Formula	Space group	Case	Theory	Result
Cd<sub>4</sub>AgP<sub>11</sub>	F-43m, #216	-	HSE06 hybrid DFT	computed E<sub>g</sub> 0.72 eV
Be<sub>9</sub>Hg<sub>2</sub>Te<sub>9</sub>	P3m1, #156	temperature: 300	r2SCAN meta-GGA	directionally averaged lattice thermal conductivity κ<sub>l</sub> at 300 K for a monoisotopic composition (Peierls–Boltzmann equation, r2SCAN) 15.14 W/mK; proportion of heat-carrying phonon scattering due to four-phonon interactions in an r2SCAN BTE calculation at 300 K 10.9 %; κ-weighted median phonon MFP (r2SCAN, BTE, 300 K) 56.5 nm
Bi8TiF6	P4212	-	r2SCAN meta-GGA	formation energy from the elements -1.62 eV atom⁻¹
Mo<sub>2</sub>K<sub>3</sub>O<sub>7</sub>(001) surface	I4/mmm, #139	-	r2SCAN+rVV10	vacuum work function 1.91 eV